Crystal; Space group; Case; Method; Remark; ZPL position for hole capture by a center of charge -2 [eV]; dFC (hole capture, initial charge state -2) [eV]; Average phonon energy ⟨ħω⟩ for hole trapping at a defect of charge -2 [meV]; Lower bound on the Huang–Rhys factor S for hole capture in charge state -2; Classical nonradiative hole-trapping barrier (defect charge -2 before capture) [eV]; Luminescence peak if a centre of charge -2 captures a hole radiatively [eV]
Ca2SiB2O7; P-42_1m; point defect P_Si; r2SCAN with HSE06 band edges; -; 6.80; 2.18; 60; 36.5; 2.46; 4.62
CaSeO4; I4_1/a; point defect Co_Ca; r2SCAN with HSE06 band edges; further charges may be stable; 4.14; 1.75; 33; 53.3; 0.82; 2.39